Simulation summary

In the lab, SrF2 (Fm-3m) shows an ionisation energy of 10.96 eV (printed as work function, Fermi energy plus half the gap). With DFT-PBE, we obtain for the (311) surface of cubic SrF2 (Fm-3m) (10.6 Å film) an ionization energy of 6.92 eV.